{"compound": "(11-20) Cu3 Sr1 surface", "space_group": "R-3m", "system": "6.2 Å film", "method": "HSE06 hybrid DFT", "E_vac − E_F [eV]": 3.39}